First-principles data

According to r2SCAN+rVV10, MgAl2SiN4 (space group P2_1) has a bulk elastic modulus of 201 GPa. According to DFT-r2SCAN, CaCu3Zn3N (space group I4/mmm) has a bulk elastic modulus of 108 GPa.